Computed values

With BEEF-vdW, we obtain for V3W5 (space group Im-3m) an average DOS within approximately ±0.4 eV of the Fermi level of 0.656 states/eV per atom.
Calculations on a slab cut parallel to the (110) plane of GaPtCoMn (thickness ≈ 8 Å) with PBEsol+DMFT yield a highest long-lived on-site d-electron moment in the paramagnetic (PM) phase of 3.900 μB and a largest instantaneous d-shell moment m_inst of 3.997 μB.
Calculations on a tin dopant on an aluminum site (site 2 of 5) in Al5GaAs3Sb3 (space group #6) (1-in-20 replacement) with LDA yield a calculated widest DOS gap near the Fermi level EF of 0.539 eV and a calculated E_LUMO − E_HOMO of 0.000 eV.
With OFR2, we obtain for PdPtLa2Mg4 (space group #38) an average DOS within approximately ±0.4 eV of the Fermi level of 0.581 states/eV per atom.
With DD-RSH-CAM, we obtain for the neutral sodium vacancy in Ti2BiNaO6 (space group #99) (supercell of 40 atoms) a calculated E_LUMO − E_HOMO of 0.000 eV.
Calculations on the (010) surface plane of YBa2S3 (space group #12) (6.3 Å slab) with r2SCAN yield an average nearest-neighbor distance of 2.815 Å, a film thickness (nucleus to nucleus) of 4.535 Å and a minimum interatomic distance of 2.653 Å.
With rev-vdW-DF2, we obtain for a neutral V vacancy (site 3 of 3) in TaV5C6 (space group C2/m) (36-atom cell, from the pure elements) (remark: doubtful: it includes the strain energy of another functional's geometry) a formation energy E_f of 4.73 eV.
Calculations on Sn4Ni2Co (space group #12) with r2SCAN+rVV10 (remark: doubtful: it includes the strain energy of another functional's geometry) yield a ΔEf of -0.12 eV atom⁻¹.
Calculations on the neutral fluorine vacancy (3-fold site) in K3SiF7 (space group #127) (supercell of 44 atoms) with HSE06@PBE yield a calculated widest DOS gap near the Fermi level EF of 4.600 eV, a calculated E_LUMO − E_HOMO of 2.848 eV, a total spin magnetic moment of the cell of 1 μB and a largest local magnetic moment (spin contribution) of 0.234 μB.
Calculations on an indium dopant on an iridium site in Al3Co2Ir (space group #123) (1-in-4 replacement) with HSE06 (remark: doubtful) yield a total spin magnetic moment of the cell of 6.075 μB.
Calculations on a (110) film of MgAuIn (about 9 Å thick, with Cu for the outermost Au) with PBEsol yield an average nearest-neighbor distance of 2.654 Å, a separation of the outermost nuclei along the surface normal of 6.628 Å and a separation between a replacement atom and the closest atom in the rest of the thin film of 2.630 Å.
With BEEF-vdW, we obtain for In5ZnAs5Sb (space group #5) (dopants close together) (remark: doubtful: it includes the strain energy of another functional's geometry) a pair association energy (negative favors association) of -0.042 eV.
Calculations on Sc5RbTe4Se4 (space group #8) with HSE06 yield a calculated Eg of 1.32 eV.
With LDA, we obtain for Sn3Ba4GeO12 (space group #1) (remark: doubtful: it includes the strain energy of another functional's geometry) a ΔE_mix vs. P212121 BaGeO3 and P212121 BaSnO3 of 7.331 meV/atom.
With r2SCAN+D3(BJ), we obtain for the neutral platinum vacancy in Pt2Rh (space group #139) (27-atom supercell, Pt-rich conditions) a formation energy E_f of 1.14 eV.
With r2SCAN-L, we obtain for the (101) surface plane of W3V2Ta (space group #123) (11.8 Å slab) a workfunction of 3.92 eV.
Calculations on K4AuBr2Cl (space group P2/m) with LDA yield a ΔEf of -1.61 eV atom⁻¹.
With optB88-vdW, we obtain for a neutral bismuth antisite on the tellurium site (next to 2 Bi and 1 Sb) in a sheet of Bi2Sb2S3Te3 (supercell of 20 atoms) (remark: doubtful) a workfunction of 5.16 eV.
Calculations on the (001) surface plane of In2ZnAg4 (space group #12) (14.6 Å slab) with SG4 yield a calculated Eg of 0.00 eV.
Calculations on Fe substituting for P in Cu3PS4 (space group Pmn21) (1 in 4) with r2SCAN yield a substitution energy E_sub of 0.02 eV.
With r2SCAN+SOC, we obtain for an atomically thin sheet of TaHf3S2Se6 (space group #10) (layer count 2) (remark: doubtful) an average DOS within approximately ±0.2 eV of the Fermi level of 0.346 states/eV per atom.
With PBEsol, we obtain for the (110) surface of TaCo2In (space group Fm-3m) (8.6 Å film) an average DOS within approximately ±0.2 eV of the Fermi level of 0.850 states/eV per atom, a near-EF spin polarization of 12.02 % and a largest local magnetic moment (spin contribution) of 0.437 μB.
Calculations on AgLi2I3 (space group #36) with PBEsol yield a Hill-averaged shear modulus GH of 4.97 GPa, a Hill Young's modulus EH of 13.73 GPa, a largest normal-mode wavenumber at the simulation cell's Brillouin-zone center of 304.1 cm^-1, a ΔE_mix vs. P63mc AgI and P63mc LiI of 1.240 meV/atom, a Poisson's ratio from the Hill-averaged bulk and shear moduli of 0.381 and a speed of sound (longitudinal, polycrystalline) of 2.450 km s⁻¹.
With HSE06, we obtain for the (010) surface of In3GaP3Sb (space group Amm2) (8.4 Å film) an average nearest-neighbor distance of 2.504 Å, a film thickness (nucleus to nucleus) of 8.547 Å and a minimum interatomic distance of 2.421 Å.